Crystal, Space group, Case, Theory, Result
NbTa5N3, Cm, -2% biaxial strain in the (001) plane, DFT-PBE, density of states N(E) averaged over approximately EF ± 0.2 eV 0.361 states/eV per atom; strain energy per atom 15.84 meV atom⁻¹; mean in-plane normal stress in the tension-positive convention -9.842 GPa
Ti2HfBa3O9, Pmm2, -, PET-OMat-S (machine-learned potential), average volume per atom 14.0 Å³/atom
Al2AsSb, C222, -4.5% uniaxial strain along [100], HSE06@PBE, calculated band gap Eg 1.44 eV
AlInP2, R3m, -1% biaxial strain in the (0001) plane, DFT (r2SCAN), average electron effective mass 0.37 mₑ